Within optB88-vdW//rev-vdW-DF2, BHBr* dissociation to BBr* + H* at the (321) surface of molybdenum (remark: the same calculation in rev-vdW-DF2 missed its lab check; the barrier may be too low, as DFT didn't follow the whole path) is found to have an ETS − EIS, with the adsorbed reactant as initial state of 0.42 eV.